Calculated properties

At the rev-vdW-DF2 level, CH$_2$C(CH$_2$)NH$_2$(a) → CH$_2$C(CH$_2$)NH(a) + H(a) on the Al-terminated (100) face of NiAl (remark: this method missed its lab check) shows a forward barrier E$_a$,fwd, referenced to the adsorbed reactant of 0.86 eV.
According to rev-vdW-DF2, the reaction CH3CCH3* → CH3CCH2* + H* on Al-terminated Ni2Al3(10-11) (remark: this method missed its lab check) has a forward barrier E$_a$,fwd, referenced to the adsorbed reactant of 1.07 eV.